DFT results

crystal, space group, method, result
Ca₆Zr₇Tc(BO₃)₁₄, "P1, #1", HSE06, calculated band gap 1.50 eV
BiCu₁₆Zn₇GaGe₇S₃₂, "P1, #1", r2SCANh, volume 18.9 Å³/atom
LiSr₅Ag₅Mn(AsO₄)₆, "P1, #1", r²SCAN, formation energy -1.82 eV/atom
TlCu₄Au₃O₁₂ (thallium copper gold oxide), "Im-3, #204", r²SCAN, bulk modulus 193 GPa